Compound	Space group	Case	Method	Remark	Result
ordered SnS$_{1.5}$Se$_{0.5}$	Cm, monoclinic	2D sheet, 2-layer stack	HSE06@PBE	doubtful	E$_{vac}$ − E$_{VBM}$ 6.6 eV
(0001)-oriented TiW$_{4}$ surface	R-3m, rhombohedral	slab thickness = 4.6 Å	revPBE	-	E$_{vac}$ − E$_{F}$ 3.2 eV
(010)-oriented CdHgZnS$_{3}$ surface	Cm, monoclinic	slab thickness = 6.1 Å	DFT (PBE)	-	E$_{vac}$ − E$_{VBM}$ 5.8 eV
Ti$_{4}$Co$_{7}$Ge$_{6}$	Im-3m, cubic	neutral antisite Co on the Ti sublattice, 34-atom supercell	DFT (PBE)	-	DOS near E$_{F}$ (about ±0.4 eV) 0.727 states/eV per atom; spin polarization near E$_{F}$ -6.32 %; net μ$_{spin}$ per cell 2.474 μ_B; maximum site-projected spin moment 1.554 μ_B